Calculated properties

HgZnSSe (P3m1) / DFT (PBEsol) / wavenumber of the lowest-lying optical phonon at the Brillouin zone centre (negative if imaginary): 18.07 cm⁻¹
PbCuO2 (lead copper oxide) (P4mm) / DFT (LDA) / wavenumber of the lowest-lying optical phonon at the Brillouin zone centre (negative if imaginary): 133.9 cm⁻¹
zincblende zinc selenide (F-43m), +3% biaxial (001) strain at constant perpendicular cell length / MACE-MPA-0 (machine-learned potential) / wavenumber of the lowest-lying optical phonon at the Brillouin zone centre (negative if imaginary): 169.5 cm⁻¹
PbSi5N8 (F-43m) / DFT (PBEsol) / wavenumber of the lowest-lying optical phonon at the Brillouin zone centre (negative if imaginary): 176.4 cm⁻¹ / mean clamped-ion dielectric constant: 6.363 / static refractive index n(0) averaged over directions: 2.522 / Δn (ne − no): 0.000